Calculated properties

bare Ru(0001), reaction Ru(dmpd)2 → C14H21Ru* + H* (by C-H scission; Ru(dmpd)2 = bis(2,4-dimethylpentadienyl)ruthenium) at a full inhibitor layer of butanethiol (bound by BuSH → C4H9S* + ½ H2; 5.7 per nm²), less one molecule per cell,, 1.57 nm² cell, gas at 10 Pa by transition-state theory on optB88-vdW//r2SCAN+rVV10 (remark: not checked against measurements; an unconfirmed saddle; with estimated vibrations) => Ea(from adsorbed state, 250 °C) in the Arrhenius rate law 2.70 eV, log10[k(250 °C)/s⁻¹] for the adsorbed precursor state reacting -13.7, base-10 logarithm of the reactive sticking coefficient, 250 °C -25.3
OH-terminated amorphous SiO2 (4.1 OH nm⁻²), reaction O-H* + HfCl4 → O-HfCl3* + HCl at a full inhibitor layer of benzotriazole (bound by benzotriazole + OH* → C6H4N3* + H2O; 2.1 per nm²), less one molecule per cell,, cell footprint 1.45 nm², gas pressure set to 10 Pa by transition-state theory on rev-vdW-DF2//r2SCAN+rVV10 (remark: not checked against measurements; one patch of a glass that a learned potential made; the reference layer relaxed to a lower form; the slab has a lower form; with estimated vibrations) => Ea(from adsorbed state, 250 °C) in the Arrhenius rate law 1.12 eV, log10[k(250 °C)/s⁻¹] for the adsorbed precursor state reacting 2.3, log10 kr (reverse reaction, kr in s⁻¹) at 250 °C 11.4, base-10 logarithm of the reactive sticking coefficient, 250 °C -3.8
OH-terminated amorphous Al2O3 (7.2 OH nm⁻²), reaction O-H* + AlMe3 → O-AlMe2* + CH4 (AlMe3 = trimethylaluminium), cell footprint 1.11 nm², gas pressure set to 10 Pa by transition-state theory on rev-vdW-DF2//r2SCAN+rVV10 (remark: this method missed its lab check on sticking probabilities; a lower path may exist; includes a surface proton's move; one patch of a glass that a learned potential made; the slab has a lower form) => Ea(from adsorbed state, 250 °C) in the Arrhenius rate law 0.17 eV, log10[k(250 °C)/s⁻¹] for the adsorbed precursor state reacting 11.1
a-Si3N4 surface bearing 4.3 NH2 groups and 4.3 NH groups per nm², reaction N-H* + SiMe3(OMe) → N-SiMe3* + MeOH (SiMe3(OMe) = methoxytrimethylsilane), cell footprint 1.16 nm², gas pressure set to 10 Pa by transition-state theory on optB88-vdW//r2SCAN+rVV10 (remark: r2SCAN+rVV10 missed its lab check on sticking probabilities; a higher saddle may lie on the way; its edge-sharing tetrahedra may be unusually reactive; one patch of a glass that a learned potential made; the slab has a lower form) => Ea(from adsorbed state, 250 °C) in the Arrhenius rate law 1.30 eV, log10[k(250 °C)/s⁻¹] for the adsorbed precursor state reacting -2.2, log10 kr (reverse reaction, kr in s⁻¹) at 250 °C 3.9, base-10 logarithm of the reactive sticking coefficient, 250 °C -12.6
clean (110) surface of tungsten, reaction C11H19O2* + H2O → Hthd + OH* at a full inhibitor layer of 2,2,6,6-tetramethyl-3,5-heptanedione (enol) (bound by Hthd → C11H19O2* + ½ H2; 1.3 per nm²), cell footprint 1.48 nm², gas pressure set to 10 Pa by transition-state theory on rev-vdW-DF2//r2SCAN+rVV10 (remark: r2SCAN+rVV10 missed its lab check on layers' densities and losses; a higher saddle may lie on the way) => Ea(from adsorbed state, 250 °C) in the Arrhenius rate law 0.49 eV, log10[k(250 °C)/s⁻¹] for the adsorbed precursor state reacting 6.6, log10 kr (reverse reaction, kr in s⁻¹) at 250 °C 12.6, base-10 logarithm of the reactive sticking coefficient, 250 °C -19.2
bare TiN(100), reaction Ru(EtCp)2 → C14H17Ru* + H* (by C-H scission, on the surface's metal atoms; Ru(EtCp)2 = bis(ethylcyclopentadienyl)ruthenium) at a full inhibitor layer of benzotriazole (bound by benzotriazole → C6H4N3* + ½ H2; 5.0 per nm²), less one molecule per cell,, 1.78 nm² cell, gas at 10 Pa by transition-state theory on rev-vdW-DF2//r2SCAN+rVV10 (remark: not checked against measurements; from a constrained structure, not a true saddle; with estimated vibrations) => Ea(from adsorbed state, 250 °C) in the Arrhenius rate law 3.69 eV, log10[k(250 °C)/s⁻¹] for the adsorbed precursor state reacting -22.1, base-10 logarithm of the reactive sticking coefficient, 250 °C -35.8
clean (111) surface of copper, reaction CoCp2 → C10H9Co* + H* (by C-H scission; CoCp2 = bis(cyclopentadienyl)cobalt) at a full inhibitor layer of acetylacetone (enol) (bound by Hacac → C5H7O2* + ½ H2; 2.7 per nm²), less one molecule per cell,, cell footprint 1.48 nm², gas pressure set to 10 Pa by transition-state theory on optB88-vdW//r2SCAN+rVV10 (remark: not checked against measurements; the inhibitors move aside, over an unknown barrier; with estimated vibrations) => Ea(from adsorbed state, 250 °C) in the Arrhenius rate law 1.18 eV, log10[k(250 °C)/s⁻¹] for the adsorbed precursor state reacting -0.1, log10 kr (reverse reaction, kr in s⁻¹) at 250 °C 5.5, base-10 logarithm of the reactive sticking coefficient, 250 °C -5.7
OH-terminated amorphous Ta2O5 (4.7 OH nm⁻²), reaction [C6H5N]H* + HfCl4 → [C6H5N]HfCl3* + HCl at a full inhibitor layer of aniline (bound by aniline + OH* → C6H6N* + H2O; 3.9 per nm²), cell footprint 1.27 nm², gas pressure set to 10 Pa by transition-state theory on r2SCAN+rVV10 (remark: not checked against measurements; one patch of a glass that a learned potential made; the slab has a lower form; with estimated vibrations) => Ea(from adsorbed state, 250 °C) in the Arrhenius rate law 1.96 eV, log10 of the first-order pre-exponential factor for reaction of the adsorbed species in s⁻¹ at 250 °C 13.1, log10[k(250 °C)/s⁻¹] for the adsorbed precursor state reacting -5.8, log10 kr (reverse reaction, kr in s⁻¹) at 250 °C 10.3, base-10 logarithm of the reactive sticking coefficient, 250 °C -17.3